DFT results

| crystal | symmetry | system | theory | remark | result |
|---|---|---|---|---|---|
| Co1 Mn1 Ni2 Pd2 | P2/m | +0.75% uniaxial strain parallel to [010] | HISS | doubtful: the cell isn't fully relaxed | near-Fermi-level density of states (DOS, window half-width ≈ 0.2 eV) 0.237 states/eV per atom; spin polarization near E$_{F}$ -20.86 %; highest spin moment of any atom 4.351 μ_B; E(ε) − E(0) -52.47 meV/atom; stress along the uniaxial loading direction (positive for tension) 0.210 GPa |
| Mo2 Nb1 Te6 | C2/m | - | TM | - | near-Fermi-level density of states (DOS, window half-width ≈ 0.2 eV) 0.267 states/eV per atom |
| Al1 Pt5 | Cmmm | - | DFT (r2SCAN) | doubtful: the average over energy may be far from the value at the Fermi level itself, and can even change the other way | near-Fermi-level density of states (DOS, window half-width ≈ 0.2 eV) 0.774 states/eV per atom |
| Ag5 Sc1 | C2/m | - | hybrid DFT (HSE06) | - | near-Fermi-level density of states (DOS, window half-width ≈ 0.2 eV) 0.392 states/eV per atom; isotropic shear modulus μ (Hill approximation) 28.14 GPa; modulus of elasticity (Hill average) 76.16 GPa; isotropic Poisson ratio (VRH) 0.353; longitudinal wave speed c$_{L}$ in a polycrystal 3.742 km s⁻¹; S-wave velocity of the polycrystalline material 1.784 km s⁻¹ |
| B2 Co2 La1 Lu2 O3 | I4/mmm | - | DFT (PBEsol) | - | near-Fermi-level density of states (DOS, window half-width ≈ 0.2 eV) 0.290 states/eV per atom |
| ScGa2Al2 | I4/mmm | - | WC | - | near-Fermi-level density of states (DOS, window half-width ≈ 0.2 eV) 0.473 states/eV per atom |
| rock-salt HfN | Fm-3m | - | MS-B86bl | - | near-Fermi-level density of states (DOS, window half-width ≈ 0.2 eV) 0.299 states/eV per atom; ⟨v$_{F}$⟩ 11.00 10⁵ m/s |
| Ag3SF2 | Immm | - | vdW-DF-cx | - | near-Fermi-level density of states (DOS, window half-width ≈ 0.2 eV) 0.331 states/eV per atom |
| Ti2NbTe4 | C2/m | +0.75% biaxial strain in the (001) plane | DFT (PBEsol) | - | near-Fermi-level density of states (DOS, window half-width ≈ 0.2 eV) 0.834 states/eV per atom; spin polarization near E$_{F}$ 5.01 %; highest spin moment of any atom 0.309 μ_B; E(ε) − E(0) 0.737 meV/atom; average in-plane stress (σ$_{xx}$ + σ$_{yy}$)/2 (tensile > 0) 1.048 GPa |
| Mn4HgGaC2 | P-6m2 | no spin | AM05 | - | near-Fermi-level density of states (DOS, window half-width ≈ 0.2 eV) 1.413 states/eV per atom |
| Al1 O4 W1 | Cmmm | - | DFT-LDA | - | near-Fermi-level density of states (DOS, window half-width ≈ 0.2 eV) 0.208 states/eV per atom |
| Al5 Cu2 Ti1 | I4/mmm | - | DFT (PBEsol) | - | near-Fermi-level density of states (DOS, window half-width ≈ 0.2 eV) 0.370 states/eV per atom; isotropic shear modulus μ (Hill approximation) 68.81 GPa; modulus of elasticity (Hill average) 173.4 GPa; elastic stiffness coefficient c$_{11}$ 214.3 GPa; elastic stiffness coefficient c$_{12}$ 49.58 GPa; elastic stiffness coefficient c$_{13}$ 98.47 GPa |
| TaPtSi | F-43m | - | r²SCAN+rVV10 | - | near-Fermi-level density of states (DOS, window half-width ≈ 0.2 eV) 1.183 states/eV per atom; ⟨v$_{F}$⟩ 2.696 10⁵ m/s; total-energy difference E − E_Pnma 412.6 meV/atom |
| Au1 Cu1 Pd6 | P4/mmm | - | MN12-L | doubtful | near-Fermi-level density of states (DOS, window half-width ≈ 0.2 eV) 0.921 states/eV per atom |
| Cu1 O2 | P4$_{2}$/mnm | - | r²SCAN+D3(BJ) | - | near-Fermi-level density of states (DOS, window half-width ≈ 0.2 eV) 0.656 states/eV per atom; total-energy difference E − E_Cmcm -94.18 meV/atom |
| Al2 Cu1 Ir1 | Cmme | pressurized to 1.5 GPa | optB88-vdW | - | near-Fermi-level density of states (DOS, window half-width ≈ 0.2 eV) 0.084 states/eV per atom |
| Ga1 Y3 Zn2 | P$\bar{3}$m1 | biaxially strained by +2.4% in the (0001) plane, cell otherwise fixed | hybrid DFT (HSE06) | - | near-Fermi-level density of states (DOS, window half-width ≈ 0.2 eV) 0.613 states/eV per atom; E(ε) − E(0) 13.28 meV/atom; average in-plane stress (σ$_{xx}$ + σ$_{yy}$)/2 (tensile > 0) 3.532 GPa |
| Ge2 Hf3 | P4/mbm | strained +2.25% in shear between [001] and [110] | hybrid DFT (HSE06) | - | near-Fermi-level density of states (DOS, window half-width ≈ 0.2 eV) 0.483 states/eV per atom; E(ε) − E(0) 3.362 meV/atom; tangential stress 2.536 GPa |
| PbGe3 | I-42d | - | LAK | - | near-Fermi-level density of states (DOS, window half-width ≈ 0.2 eV) 0.065 states/eV per atom |
| TiTaO4 | I-4m2 | +1.6% biaxial strain in the (001) plane | LAK | - | near-Fermi-level density of states (DOS, window half-width ≈ 0.2 eV) 0.265 states/eV per atom; spin polarization near E$_{F}$ 74.02 %; highest spin moment of any atom 0.707 μ_B |
| C4 Ti2 V1 Zr1 | C2/m | -3.6% (001) biaxial strain | revTPSS | doubtful: the average over energy may be far from the value at the Fermi level itself, and can even change the other way | near-Fermi-level density of states (DOS, window half-width ≈ 0.2 eV) 0.283 states/eV per atom |
| Cd1 Mo1 Ta2 | P4/mmm | - | vdW-DF-C09 | doubtful | near-Fermi-level density of states (DOS, window half-width ≈ 0.2 eV) 0.374 states/eV per atom; ⟨v$_{F}$⟩ 3.339 10⁵ m/s |
| Pt2CuAl4 | R-3m | - | SCAN | - | near-Fermi-level density of states (DOS, window half-width ≈ 0.2 eV) 0.299 states/eV per atom |
| Pt1 W8 | I4/mmm | - | DFT-LDA | - | near-Fermi-level density of states (DOS, window half-width ≈ 0.2 eV) 0.808 states/eV per atom |